Computed values

1. t-HfO₂ (space group P42/nmc) with 6.25% La on cation sites, 1.56% compensating V_O and 1.56% uncompensated V_O, each per O site, stress-free, one quasi-random Hf30La2O62 cell: r2SCAN+rVV10 (remark: this method missed its lab check; the tetragonal cell is distorted, and is tetragonal only on average) mean static dielectric constant at fixed strain 33.8, smallest principal component of the clamped static dielectric tensor 23.4, intermediate principal clamped static permittivity ε^S 31.3, maximum principal value of the clamped static dielectric tensor (constant strain) 46.7
2. amorphous InGaZnO4 (cooled at 270 K/ps), Ga atom (bonded to 5 O at 1.87 to 2.10 Å), defect-free, quenched sample 7: LAK on r2SCAN geometries (remark: such values missed their lab check; a learned potential made the glass) NQCC C_Q for Ga-71 -12.7 MHz
3. amorphous oxide with a metal composition of In:Ga:Zn = 3:1:2, O atom (bonded to 2 In, 1 Ga and 1 Zn at 1.95 to 2.43 Å), defect-free, quenched sample 2: r2SCAN meta-GGA (remark: such values missed their lab check; a learned potential made the glass) ¹⁷O quadrupole coupling constant (C_Q) 2.60 MHz, asymmetry parameter of the nuclear quadrupole interaction 0.88
4. CH3NHC adsorbed on W(110): RPBE//rev-vdW-DF2 (remark: the same calculation in rev-vdW-DF2 missed its lab check) formation energy taking CH₄(g), NH₃(g) and H₂(g) as reference states 1.96 eV
5. Mo(110) (clean surface), O atom (bonded to H and C, and to Mo of the surface) of intact adsorbed tBuCOOH, coverage 0.89 per nm²: r2SCAN on r2SCAN+rVV10 geometries Bader atomic charge q(O) in the electronic ground state -1.21 e, Bader charge on core-ionised O, counting the hole's positive charge -0.84 e, number of electrons gained by the adsorbate on core-hole formation from Bader analysis, which overestimates the charge transfer 0.55
6. Al₂Sc intermetallic (Fd3̄m, cubic), interstitial chlorine atom: r2SCAN meta-GGA (remark: not checked against measurements) ΔE_f relative to the most stable Cl site (Al-rich limit set by E_f = 0 for a native defect) 1.66 eV, ΔE_f relative to the most stable Cl site (Sc-rich limit set by E_f = 0 for a native defect) 1.48 eV, relative formation energy of Cl (most stable site = 0) at chemical potentials midway between the two limits 0.94 eV
7. gaseous ZrClI, name: chloroiodozirconium: ωB97X-D3(BJ) harmonic vibrational wavenumber (mode 1 of 3, in increasing order) 35 1/cm, harmonic vibrational wavenumber (mode 2 of 3, in increasing order) 226 1/cm, harmonic vibrational wavenumber (mode 3 of 3, in increasing order) 393 1/cm
8. the gas-phase ion-pair formation e⁻ + AlH2(SiH3) → AlH2⁺ + SiH3⁻ + e⁻: PBE0-D3(BJ)//ωB97X-D3(BJ) (remark: not checked against measurements) 0 K thermochemical threshold energy 8.76 eV
9. Si-C bond breaking by HF₂⁻(aq) in SiCN modeled as a Si(NH₂)₃-CH₂SiH₃ cluster, 3 further explicit waters, etchant at 1 mol/L, associative path: ωB97M-V/C-PCM//B3LYP-D4 (remark: this method missed its lab check) complexation free energy at 25 °C (reactant complex minus separated reactants) 33.7 kJ mol⁻¹, G_rel of the 1st TS (forming Si–F bond, 25 °C, zero at separated reactants) 49.4 kJ mol⁻¹, Gibbs free energy at 25 °C of adduct intermediate Int1 referenced to the infinitely separated reactants -3.8 kJ mol⁻¹, Gibbs free energy ΔG at 25 °C of the second transition state, in which the Si–O bond forms and hydrogen is transferred, referenced to infinitely separated reactants 89.7 kJ mol⁻¹, Gibbs free energy change from the separated reactants to the second intermediate, an adduct, at 25 °C 8.3 kJ mol⁻¹, Gibbs energy of the third transition state relative to the separated reactants (Si-C breaks and H transfer, 25 °C) 110.6 kJ/mol
10. amorphous oxide with a metal composition of In:Ga:Zn = 1:3:2, Zn atom (bonded to 5 O and 1 H; to 6 O without the defect; 1.87 Å from the defect) at an O vacancy holding one H (charge -1; as H on metal; the missing O was bonded to 1 Ga and 3 Zn; nearest metals Ga at 1.6 Å, Zn at 1.6 Å, Ga at 2.0 Å, Ga at 3.2 Å and Ga at 3.3 Å): r2SCAN meta-GGA (remark: not checked against measurements; a learned potential made the glass; it may ionize in a larger cell; metals trap two of the electrons, and in HSE06 such forms are almost never as stable as charge +1; without the cell's charged background, about 0.2 eV higher per unit of positive charge; with the core hole its sign may differ) Zn 1s XPS binding energy shift (initial-state approximation) referenced to the mean of all Zn sites in the defect-free film 0.10 eV, initial-state zinc 1s core-electron binding energy minus that of the same atom without the defect 0.56 eV
11. LiNi₂Si (lithium nickel silicide) (Fm3̄m, cubic), r2SCAN structure: LAK + Boltzmann transport with a constant mean free path (remark: the same calculation in r2SCAN missed its lab check) 295 K ordinary Hall coeff. (low field, − for electrons, + for holes) 0.116 ×10⁻¹⁰ m³/C
12. H-terminated Si(110) (apart from the reaction site), band of the Si-H stretch of SiH bonded to three Si (2 modes per cell) at the reacting site before the step SiH2CH3* → SiH* + CH4(g) (at two bonded surface atoms (Si-SiH2CH3 and Si-H)), 1.3 nm² cell: r2SCAN+rVV10 mean length of the bonds involved in the stretch 1.494 Å, Cartesian force constant of the bonded pair projected onto the bond axis 15.9 eV/Å²
13. amorphous HfO₂ surface with an OH density of 6.7 nm⁻², tricarbonyl(trimethylenemethane)ruthenium adsorbed, 1.19 nm² cell: transition-state theory on rev-vdW-DF2//r2SCAN+rVV10 (remark: not checked against measurements; one patch of a glass that a learned potential made) Arrhenius activation energy E_a,des for desorption of the intact molecule, T = 250 °C 0.57 eV, log10 of the molecular desorption rate constant in s⁻¹ at 150 °C 10.1, log10 of the molecular desorption rate constant in s⁻¹ at 250 °C 11.5, log10 of the molecular desorption rate constant in s⁻¹ at 350 °C 12.4, log10 of the molecular desorption rate constant in s⁻¹ at 450 °C 13.0
14. amorphous ternary oxide containing indium and gallium in a mole ratio of 1 to 1, O atom (bonded to 1 In and 2 Ga; to 2 In and 2 Ga without the defect; 3.60 Å from the defect) at interstitial H (charge -1; as a hydroxyl; nearest metals Ga at 2.4 Å, In at 2.6 Å, In at 2.7 Å, Ga at 2.8 Å and Ga at 2.9 Å): r2SCAN meta-GGA (remark: not checked against measurements; a learned potential made the glass; the structure isn't a minimum in HSE06; metals trap two of the electrons, and in HSE06 such forms are almost never as stable as charge +1; includes a lasting rearrangement of the glass; without the cell's charged background, about 0.2 eV higher per unit of positive charge; with the core hole its sign may differ) O 1s XPS binding energy shift (initial-state approximation) referenced to the mean of all O sites in the defect-free film 0.39 eV, initial-state oxygen 1s core-electron binding energy minus that of the same atom without the defect 0.41 eV
15. dissociation of adsorbed CO₂ into adsorbed CO and O on Ru(101̄1): rev-vdW-DF2 (remark: not checked against measurements) Δ_rE for separately adsorbed species -1.28 eV
16. gaseous RuCpEt(CO)⁻, doublet, rearranged, anion of: carbonyl(cyclopentadienyl)(ethyl)ruthenium: ωB97X-D3(BJ) net atomic charge of ruthenium in the Hirshfeld scheme 0.21 e, integrated spin density on the Ru atom (Hirshfeld partitioning) 0.79
17. H₂Se on am-Al₂O₃ with a surface OH concentration of 7.2×10¹⁴ cm⁻², coverage 0.90 per nm², intact: r2SCAN+rVV10 (remark: not checked against measurements; one small patch, and a learned potential made the glass; the surface is metastable, as it has a lower form) binding energy to the surface (negative if bound) -0.58 eV
18. β-Si₃N₄(0001) substrate with 6.0 OH sites/nm² and 6.0 NH sites/nm², ordered monolayer of the silanetriol C4H12O3Si (O-H* + R-Si(OH)3 → O-Si(OH)2R* + H2O, R = butyl), 2 molecules per nm², 1 per cell: rev-vdW-DF2 (remark: the silanes aren't cross-linked) tail gauche bond count 0 per cell, mean count of surface attachment bonds 1 per molecule, adsorbate–surface Si–O bond length 1.69 Å
19. gaseous ScMe, name: methylscandium: B2GP-PLYP-D3(BJ)//ωB97X-D3(BJ) singlet–triplet splitting ΔE_ST (triplet minus singlet, no ZPE) 0.28 eV
20. gaseous Ge(OMe)⁻, triplet, anion of: methoxogermanium: ωB97X-D3(BJ) ZPVE 1.096 eV, smallest harmonic wavenumber 110 1/cm, maximum harmonic wavenumber ν̃_max 2989 1/cm
21. loss of a C atom from CNH* to the Al/Rh-terminated RhAl(110) surface, leaving NH* + C*: harmonic transition-state theory on r2SCAN+rVV10//rev-vdW-DF2 (remark: the same calculation in rev-vdW-DF2 missed its lab check on barriers) log10 of the forward rate coefficient in s⁻¹ at 200 °C -9.8, log10 of the forward rate coefficient in s⁻¹ at 300 °C -6.2, log10 of the forward rate coefficient in s⁻¹ at 400 °C -3.7, lg(k_rev/s⁻¹) at 300 °C, site-normalised, unit coverages 1.5
22. Cl-terminated α-cristobalite SiO₂(101) (4.9 Cl/nm²), butanethiol adsorbed, 1.63 nm² cell, gas at 10 Pa: transition-state theory on r2SCAN+rVV10 (remark: not checked against measurements) lg θ_eq for molecular adsorption at 250 °C, with no reactions considered -9.5
23. a-Si₂N₂O with mixed termination (1.7 NH₂ + 3.4 OH + 3.4 NH per nm²), MoF6 adsorbed, 1.18 nm² cell: r2SCAN+rVV10 (remark: includes a surface proton's move; one patch of a glass that a learned potential made; the slab has a lower form) shortest adsorbate–surface Mo–O distance (Mo of the adsorbate, O of the surface) 1.83 Å, shortest adsorbate–surface F–H distance (F of the adsorbate, H of the surface) 1.54 Å, adsorption-induced elongation of the molecule's longest-stretched Mo-F bond 10 %, net charge of the adsorbed molecule by Bader charge analysis -0.54 e
24. missing oxygen atom in amorphous In-Ga-Zn oxide with In, Ga and Zn in the atomic ratio 5:1:3, 168-atom sample no. 6: HSE06 (relaxed in HSE06) + transition-state theory with r2SCAN prefactors (remark: a learned potential made the glass; not checked against measurements) activation energy of diffusion for the defect in the +2 charge state, 100–400 °C 1.29 eV, log10 of the pre-exponential factor of the diffusion coefficient in cm²/s, q = +2, from 100 to 400 °C 0.1